First-principles data

LaMn6SiO12 (R-3, #148) (double counting: following, kelvin: 600) was studied in PBEsol+DMFT at 600 K, where its percentage of magnetic-ion-derived states at the poorer edge of the DMFT gap E_g, reported as 0 if E_g is zero or set by a wide band equals 0.0 % and its average long-lived magnetic moment of the Mn atoms from DMFT equals 4.1 μB.

Within PBEsol+DMFT at 600 K, VO (P63/mmc) (double counting: following, kelvin: 600) is found to have a percentage of magnetic-ion-derived states at the poorer edge of the DMFT gap E_g, reported as 0 if E_g is zero or set by a wide band of 93 %.

Within PBEsol+DMFT at 1200 K with a fixed double counting, Heusler Co2MnGe (double counting: fixed, kelvin: 1200) is found to have a percentage of magnetic-ion-derived states at the poorer edge of the DMFT gap E_g, reported as 0 if E_g is zero or set by a wide band of 0.0 %.

Within PBEsol+DMFT at 600 K, PdO2 (P4_2/mnm, #136) (double counting: following, kelvin: 600) is found to have a percentage of magnetic-ion-derived states at the poorer edge of the DMFT gap E_g, reported as 0 if E_g is zero or set by a wide band of 0.0 %.

Within PBEsol+DMFT at 600 K, spinel MnCr2O4 (double counting: following, kelvin: 600) is found to have a percentage of magnetic-ion-derived states at the poorer edge of the DMFT gap E_g, reported as 0 if E_g is zero or set by a wide band of 77 % and an average long-lived magnetic moment of the Mn atoms from DMFT of 4.8 μB.

Within PBEsol+DMFT at 600 K, Sr2CoMoO6 (Fm-3m) is found to have a percentage of magnetic-ion-derived states at the poorer edge of the DMFT gap E_g, reported as 0 if E_g is zero or set by a wide band of 6 % and an average long-lived magnetic moment of the Co atoms from DMFT of 2.8 μB.

Within PBEsol+DMFT at 600 K with a fixed double counting, YCu2O4 (I4_1/a, #88) (double counting: fixed, kelvin: 600) is found to have a percentage of magnetic-ion-derived states at the poorer edge of the DMFT gap E_g, reported as 0 if E_g is zero or set by a wide band of 0.0 %.

LaMn2Ge2 (I4/mmm) was studied in PBEsol+DMFT at 600 K with a fixed double counting, where its percentage of magnetic-ion-derived states at the poorer edge of the DMFT gap E_g, reported as 0 if E_g is zero or set by a wide band equals 0.0 % and its average long-lived magnetic moment of the Mn atoms from DMFT equals 3.3 μB.

Within PBEsol+DMFT at 600 K with a fixed double counting, V2P (Pnma, #62) is found to have a percentage of magnetic-ion-derived states at the poorer edge of the DMFT gap E_g, reported as 0 if E_g is zero or set by a wide band of 0.0 %.

Within PBEsol+DMFT at 600 K, CsFe2Zn2As3 (P4mm, #99) (double counting: following, kelvin: 600) is found to have a percentage of magnetic-ion-derived states at the poorer edge of the DMFT gap E_g, reported as 0 if E_g is zero or set by a wide band of 0.0 %.

FeNiP (Pnma, #62) (double counting: fixed, kelvin: 600) was studied in PBEsol+DMFT at 600 K with a fixed double counting, where its percentage of magnetic-ion-derived states at the poorer edge of the DMFT gap E_g, reported as 0 if E_g is zero or set by a wide band equals 0.0 %.

Within PBEsol+DMFT at 600 K with a fixed double counting, LaCo2As2 (I4/mmm, #139) (double counting: fixed, kelvin: 600) is found to have a percentage of magnetic-ion-derived states at the poorer edge of the DMFT gap E_g, reported as 0 if E_g is zero or set by a wide band of 0.0 %.

Within PBEsol+DMFT at 600 K, GaCrO3 (R-3) (double counting: following, kelvin: 600) is found to have a percentage of magnetic-ion-derived states at the poorer edge of the DMFT gap E_g, reported as 0 if E_g is zero or set by a wide band of 81 %.

FeO (I4/mmm, #139) (double counting: following, kelvin: 600) was studied in PBEsol+DMFT at 600 K, where its percentage of magnetic-ion-derived states at the poorer edge of the DMFT gap E_g, reported as 0 if E_g is zero or set by a wide band equals 0.0 %.

Within PBEsol+DMFT at 600 K with a fixed double counting, TiMn2Pt3Sb3 (Imm2, #44) (double counting: fixed, kelvin: 600) is found to have a percentage of magnetic-ion-derived states at the poorer edge of the DMFT gap E_g, reported as 0 if E_g is zero or set by a wide band of 0.0 %.

rhombohedral BiFeO3 (double counting: following, kelvin: 600) was studied in PBEsol+DMFT at 600 K, where its percentage of magnetic-ion-derived states at the poorer edge of the DMFT gap E_g, reported as 0 if E_g is zero or set by a wide band equals 19 %.